Task: estimate the r2SCAN+U result for MoTeO6 [P21/c].
Answer: net magnetic moment μ 0.0 Bohr magnetons per atom

Task: estimate the r2SCAN+rVV10 result for CaMgB4C4 [P4/nbm].
Answer: formation enthalpy -0.3 eV atom⁻¹